compound  case  theory  remark  E_em for electron capture at q = +4 (vertical, if radiative) [eV]
monoclinic Ga₂O₃  Re-on-Ga substitution, 6-fold O-coordinated Ga site, mean distance 2.00 Å, total magnetic moment 0 μB for q = +4 and 1 μB for q = +3, metastable configuration for q = +4  DFT (r2SCAN)  one charge would lose its carrier to a band; such energies were too low in their lab check  2.26